First-principles data

Compound  System  Theory  Remark  ¹⁷O C_Q [MHz]  Quadrupole asymmetry parameter η
low-density amorphous InGaZnO4 (4.75 g/cm³)  O atom (bonded to 2 In and 1 Ga; 2.64 Å from the defect) at interstitial H (charge -1; as H on metal; nearest metals Zn at 1.7 Å, In at 2.1 Å, Zn at 2.9 Å, In at 2.9 Å and Ga at 3.3 Å)  DFT-r2SCAN  such values missed their lab check; a learned potential made the glass; usually not the lowest form at this charge  5.23  0.49